Simulation summary

Compound  Symmetry  Functional  Result
intermetallic Y2Ni5Cu5  Pmmm  r²SCAN  mean Bader charge (Y) 1.75 e; mean Bader charge (Ni) -0.39 e; mean Bader charge (Cu) -0.31 e
sodium zinc bromide (Na2ZnBr4)  Pnma  r2SCAN+rVV10  mean Bader charge (Na) 0.87 e; mean Bader charge (Zn) 1.03 e; mean Bader charge (Br) -0.69 e
copper tin silicide (Cu6SnSi)  Pmm2  r²SCAN  mean Bader charge (Cu) -0.04 e; mean Bader charge (Sn) 0.26 e; mean Bader charge (Si) -0.02 e
RaSbO2Br  Cmcm  r²SCAN  mean Bader charge (Ra) 1.64 e; mean Bader charge (Sb) 1.85 e; mean Bader charge (O) -1.34 e; mean Bader charge (Br) -0.81 e
intermetallic ZrNi4  C2/m  r²SCAN  mean Bader charge (Zr) 1.68 e; mean Bader charge (Ni) -0.42 e
zirconium titanium antimonide (ZrTiSb2)  P2_1  r²SCAN  mean Bader charge (Zr) 1.25 e; mean Bader charge (Ti) 1.13 e; mean Bader charge (Sb) -1.19 e
TiVIr2  Cmcm  r²SCAN  mean Bader charge (Ti) 1.58 e; mean Bader charge (V) 1.11 e; mean Bader charge (Ir) -1.35 e
Sc4SeS2  R-3m  r²SCAN  mean Bader charge (Sc) 1.23 e; mean Bader charge (Se) -1.44 e; mean Bader charge (S) -1.74 e